T-phase (P42/nmc) Hf0.5Zr0.5O2 (101) film with 6 layers of metal ions and vacuum on both sides, indexed on a 3.6 × 3.6 × 5.2 Å cell, Hf and Zr in alternate planes, 1×2 cell, bare, doped with 1 Si for Hf per 90 Å² cell, dopants in the second cation layer at the face with the lower vacuum level before doping by PBEsol on r²SCAN+rVV10 geometries (remark: not checked against measurements) -> Si solution energy E_sol (α-cristobalite as source, monoclinic HfO2 as by-product) 0.553 eV per Si, change with doping in E_vac(high) − E_vac(low), with high and low denoting the faces as ranked before doping 0.18 eV